Simulation summary

Q: What does SevenNet-0 (machine-learned potential) give for PtCu in C2, No. 5?
A: The ΔE_f is -0.15 eV per atom.